rVV10 run on VSn2S6 (vanadium tin sulfide) [R-3, no. 148] finished: N(E) within ~0.2 eV of E_F = 0.466 states/eV per atom